optB88-vdW//rev-vdW-DF2 gives Si2H6* → SiH3SiH2* + H* on Mo(110) already carrying 7.1 × 10¹⁴ F adatoms/cm² (surface cell area 1.12 nm²) (remark: the same calculation in rev-vdW-DF2 missed its lab check on clean surfaces' barriers; the layer rearranges into a higher form than its reference, and a lower one may exist; an adsorbate has partly split; the barrier may be far too high, as the path may not begin at the reactant's lowest pose) a reverse activation barrier from the separately adsorbed products of 1.42 eV.
PBEsol + Boltzmann transport with a constant mean free path predicts that hexagonal ZrRuAs (cell and coordinates from the r²SCAN meta-GGA) (remark: the same calculation in r2SCAN missed its lab check; so anisotropic that a polycrystal's value can lie far from the mean) has an ordinary low-field Hall coefficient RH for B ∥ a at 295 K (negative for electrons) of -0.530 ×10⁻¹⁰ m³/C, an ordinary weak-field Hall coefficient at 295 K with the field along the c axis (negative for electron-like carriers) of 23.1 ×10⁻¹⁰ m³/C and an ordinary Hall coefficient R0 in the weak-field limit at 295 K, averaged over directions (negative for electron-like carriers) of 7.35 ×10⁻¹⁰ m³/C.
r2SCAN+rVV10 predicts that H2 adsorbed on AlN(0001), with NH2 on three in four of the top Al atoms and NH3 on the rest, carrying the product of Mo(CO)6 → Mo(CO)5* + CO (1.00 nm² cell) (remark: the polar slab has an unscreened field) has a Δμ per cell on adsorption (positive for positive end outward) of 0.01 e Å, a zero-point correction to the adsorption energy, ΔE_ZPE of 0.03 eV and a harmonic ΔS of adsorption at 250 °C and 1 bar of -55 J/(mol K).
scalar-relativistic r2SCAN predicts that a free pair of neutral phosphorus and lanthanum atoms (different orbitals for different spins, lowest state found) has an expectation value of S² at a separation of 0.25 Å of 6.00, an expectation value of S² at a separation of 0.3 Å of 1.00, an expectation value of S² at a separation of 0.35 Å of 0.00, an expectation value of S² at a separation of 0.4 Å of 0.00, an expectation value of S² at a separation of 0.45 Å of 0.00 and an expectation value of S² at a separation of 0.5 Å of 2.01.